Simulation summary

Within r2SCAN+rVV10, wz-AlN with a cation-site Er concentration of 4.17% (cell relaxed to zero stress, single Al46Er2N48 SQS, all units switched together via the layered hexagonal phase) (remark: this method missed its lab check; real films switch at far lower fields) is found to have an intrinsic coercive field from the path's steepest slope (forward) of 30.4 MV/cm and an intrinsic coercive field from the path's steepest slope (backward) of 30.4 MV/cm.

GaN (wurtzite), Ca content 16.7% and Ta content 8.33% of cation sites (cell relaxed to zero stress, single Ga36Ca8Ta4N48 SQS, all units switched together via the layered hexagonal phase) was studied in r2SCAN (remark: the same calculation in r2SCAN+rVV10 missed its lab check; real films switch at far lower fields), where its intrinsic coercive field from the path's steepest slope (forward) equals 34.4 MV/cm and its intrinsic coercive field from the path's steepest slope (backward) equals 32.8 MV/cm.

Within LDA, HfO2:(La,Nb) in the polar Pca2₁ phase, on 12.5% and 12.5% of cation sites respectively (stress-free, one Hf24La4Nb4O64 SQS, homogeneous ferroelectric reversal, oxygen shifting across the cation planes via the Pbcm phase) (remark: the same calculation in r2SCAN+rVV10 missed its lab check; real films switch at far lower fields) is found to have an intrinsic coercive field from the path's steepest slope (forward) of 15.6 MV/cm and an intrinsic coercive field from the path's steepest slope (backward) of 15.5 MV/cm.

polar orthorhombic (Pca21) HfO2 with Lu on 3.12% of the cation sites and Ta on 3.12% of the cation sites (stress-free, one quasi-random Hf30LuTaO64 cell, uniform polarization reversal with the polar and spacer layers swapping roles) was studied in PBEsol (remark: the same calculation in r2SCAN+rVV10 missed its lab check; another path to the same state is lower; real films switch at far lower fields), where its intrinsic coercive field from the path's steepest slope (forward) equals 15.4 MV/cm and its intrinsic coercive field from the path's steepest slope (backward) equals 15.9 MV/cm.

polar orthorhombic (Pca21) ZrO2 ((001) film, +1% biaxial strain, homogeneous switching via Pbcm with O crossing the cation planes) was studied in LDA (remark: the same calculation in r2SCAN+rVV10 missed its lab check; real films switch at far lower fields), where its intrinsic coercive field from the path's steepest slope (forward) equals 14.0 MV/cm and its intrinsic coercive field from the path's steepest slope (backward) equals 14.0 MV/cm.

polar orthorhombic Hf0.5Zr0.5O2 whose cation sites are 3.12% Y and 3.12% Ga, with 1.56% of the O sites vacant to compensate (zero stress, single Hf15Zr15YGaO63 SQS, homogeneous polarization switching via the tetragonal phase) was studied in r2SCAN+rVV10 (remark: this method missed its lab check; real films switch at far lower fields), where its intrinsic coercive field from the path's steepest slope (forward) equals 9.2 MV/cm and its intrinsic coercive field from the path's steepest slope (backward) equals 5.9 MV/cm.

wurtzite GaN with Zn on 25% of the cation sites and Zr on 25% of the cation sites (stress-free, one quasi-random Ga24Zn12Zr12N48 cell, uniform polarization reversal through the layered hexagonal structure) was studied in LDA (remark: the same calculation in r2SCAN+rVV10 missed its lab check; real films switch at far lower fields), where its intrinsic coercive field from the path's steepest slope (forward) equals 17.6 MV/cm and its intrinsic coercive field from the path's steepest slope (backward) equals 18.2 MV/cm.

o-ZrO2 (Pca2₁, polar) with 1.56% of O sites vacant and uncompensated (polarization flipped uniformly in a stress-free Zr32O63 cell, Pbcm route with oxygen moving to the other side of the cation planes) was studied in r2SCAN+rVV10 (remark: this method missed its lab check; real films switch at far lower fields), where its intrinsic coercive field from the path's steepest slope (forward) equals 13.1 MV/cm and its intrinsic coercive field from the path's steepest slope (backward) equals 12.9 MV/cm.

La-doped polar orthorhombic Hf0.5Zr0.5O2 (Pca2₁) with La on 6.25% of cation sites and charge-compensating vacancies on 1.56% of O sites ((001) film, 0% biaxial strain, Hf15Zr15La2O63 SQS cell, homogeneous polarization switching with polar and spacer layers interchanged) was studied in LDA (remark: the same calculation in r2SCAN+rVV10 missed its lab check; real films switch at far lower fields), where its intrinsic coercive field from the path's steepest slope (forward) equals 10.3 MV/cm and its intrinsic coercive field from the path's steepest slope (backward) equals 5.3 MV/cm.

wz-GaN with a cation-site Yb concentration of 8.33% (cell relaxed to zero stress, single Ga44Yb4N48 SQS, all units switched together via the layered hexagonal phase) was studied in PBEsol (remark: the same calculation in r2SCAN+rVV10 missed its lab check; real films switch at far lower fields), where its intrinsic coercive field from the path's steepest slope (forward) equals 34.4 MV/cm and its intrinsic coercive field from the path's steepest slope (backward) equals 34.3 MV/cm.

Within PBEsol, the polar Pca2₁ phase of HfO2 with 6.25 cat.% Ce ((001) thin film, in-plane biaxial strain -1%, one Hf30Ce2O64 quasirandom supercell, homogeneous ferroelectric switching with the path passing through the tetragonal polymorph) (remark: the same calculation in r2SCAN+rVV10 missed its lab check; real films switch at far lower fields) is found to have an intrinsic coercive field from the path's steepest slope (forward) of 15.7 MV/cm and an intrinsic coercive field from the path's steepest slope (backward) of 15.0 MV/cm.

polar orthorhombic (Pca21) HfO2 with Al on 3.12% of the cation sites and Ta on 3.12% of the cation sites (stress-free, one quasi-random Hf30AlTaO64 cell, uniform polarization reversal through the tetragonal structure) was studied in LDA (remark: the same calculation in r2SCAN+rVV10 missed its lab check; the tetragonal structure is distorted; real films switch at far lower fields), where its intrinsic coercive field from the path's steepest slope (forward) equals 19.9 MV/cm and its intrinsic coercive field from the path's steepest slope (backward) equals 19.5 MV/cm.

polar orthorhombic (Pca21) HfO2 ((111) film, biaxial strain ε = -2%, uniform switching, tetragonal pathway) was studied in r2SCAN (remark: the same calculation in r2SCAN+rVV10 missed its lab check; real films switch at far lower fields), where its intrinsic coercive field from the path's steepest slope (forward) equals 13.5 MV/cm and its intrinsic coercive field from the path's steepest slope (backward) equals 13.7 MV/cm.

wurtzite AlN with La on 8.33% of the cation sites ((0001) film at +2% biaxial strain, one quasi-random Al44La4N48 cell, uniform polarization reversal through the layered hexagonal structure) was studied in r2SCAN (remark: the same calculation in r2SCAN+rVV10 missed its lab check; real films switch at far lower fields), where its intrinsic coercive field from the path's steepest slope (forward) equals 28.2 MV/cm and its intrinsic coercive field from the path's steepest slope (backward) equals 27.7 MV/cm.

Within PBEsol, wz-AlN with a cation-site Sc concentration of 41.7% (cell relaxed to zero stress, single Al28Sc20N48 SQS, all units switched together via the layered hexagonal phase) (remark: the same calculation in r2SCAN+rVV10 missed its lab check; probably an upper bound; real films switch at far lower fields) is found to have an intrinsic coercive field from the path's steepest slope (forward) of 4.3 MV/cm and an intrinsic coercive field from the path's steepest slope (backward) of 4.5 MV/cm.

Within r2SCAN+rVV10, ZnO (wurtzite), Li content 4.17% and Ga content 4.17% of cation sites (cell relaxed to zero stress, single Zn44Li2Ga2O48 SQS, all units switched together via the layered hexagonal phase) (remark: this method missed its lab check; real films switch at far lower fields) is found to have an intrinsic coercive field from the path's steepest slope (forward) of 17.1 MV/cm and an intrinsic coercive field from the path's steepest slope (backward) of 16.7 MV/cm.

Within r2SCAN+rVV10, GaN (wurtzite), Ca content 25% and Ta content 12.5% of cation sites (cell relaxed to zero stress, single Ga30Ca12Ta6N48 SQS, all units switched together via the layered hexagonal phase) (remark: this method missed its lab check; real films switch at far lower fields) is found to have an intrinsic coercive field from the path's steepest slope (forward) of 21.2 MV/cm and an intrinsic coercive field from the path's steepest slope (backward) of 21.5 MV/cm.

Within r2SCAN, wz-AlN with a cation-site B concentration of 16.7% ((0001) film with εxx = εyy = +1% in the film plane, one Al40B8N48 SQS supercell, all dipoles reversed together via the layered hexagonal structure) (remark: the same calculation in r2SCAN+rVV10 missed its lab check; real films switch at far lower fields) is found to have an intrinsic coercive field from the path's steepest slope (forward) of 35.3 MV/cm and an intrinsic coercive field from the path's steepest slope (backward) of 34.6 MV/cm.

the polar Pca2₁ phase of HfO2 with 18.8 cat.% Sn (zero stress, single Hf26Sn6O64 SQS, homogeneous polarization switching via the tetragonal phase) was studied in LDA (remark: the same calculation in r2SCAN+rVV10 missed its lab check; the tetragonal structure is distorted; real films switch at far lower fields), where its intrinsic coercive field from the path's steepest slope (forward) equals 18.1 MV/cm and its intrinsic coercive field from the path's steepest slope (backward) equals 16.6 MV/cm.

Within r2SCAN, ZrO2:(Lu,Nb) in the polar Pca2₁ phase, on 6.25% and 6.25% of cation sites respectively (stress-free, one Zr28Lu2Nb2O64 SQS, homogeneous ferroelectric reversal, oxygen shifting across the cation planes via the Pbcm phase) (remark: the same calculation in r2SCAN+rVV10 missed its lab check; real films switch at far lower fields) is found to have an intrinsic coercive field from the path's steepest slope (forward) of 14.6 MV/cm and an intrinsic coercive field from the path's steepest slope (backward) of 14.5 MV/cm.

polar orthorhombic (Pca21) HfO2 with Te on 12.5% of the cation sites (stress-free, one quasi-random Hf28Te4O64 cell, uniform polarization reversal through the tetragonal structure) was studied in r2SCAN (remark: the same calculation in r2SCAN+rVV10 missed its lab check; the tetragonal structure is distorted; real films switch at far lower fields), where its intrinsic coercive field from the path's steepest slope (forward) equals 31.6 MV/cm and its intrinsic coercive field from the path's steepest slope (backward) equals 21.2 MV/cm.

In-doped polar orthorhombic ZrO2 (Pca2₁) with In on 6.25% of cation sites and charge-compensating vacancies on 1.56% of O sites (zero stress, single Zr30In2O63 SQS, homogeneous polarization switching via the tetragonal phase) was studied in LDA (remark: the same calculation in r2SCAN+rVV10 missed its lab check; real films switch at far lower fields), where its intrinsic coercive field from the path's steepest slope (forward) equals 7.6 MV/cm and its intrinsic coercive field from the path's steepest slope (backward) equals 8.3 MV/cm.

ZrO2:(Y,Nb) in the polar Pca2₁ phase, on 6.25% and 6.25% of cation sites respectively ((001) thin film, in-plane biaxial strain 0%, one Zr28Y2Nb2O64 quasirandom supercell, homogeneous ferroelectric switching with the path passing through the tetragonal polymorph) was studied in r2SCAN (remark: the same calculation in r2SCAN+rVV10 missed its lab check; real films switch at far lower fields), where its intrinsic coercive field from the path's steepest slope (forward) equals 8.5 MV/cm and its intrinsic coercive field from the path's steepest slope (backward) equals 7.8 MV/cm.

polar orthorhombic (Pca21) ZrO2 with Be on 6.25% of the cation sites and compensating vacancies on 3.12% of the O sites (stress-free, one quasi-random Zr30Be2O62 cell, uniform polarization reversal with oxygen crossing the cation planes, through Pbcm) was studied in r2SCAN+rVV10 (remark: this method missed its lab check; real films switch at far lower fields), where its intrinsic coercive field from the path's steepest slope (forward) equals 19.4 MV/cm and its intrinsic coercive field from the path's steepest slope (backward) equals 20.5 MV/cm.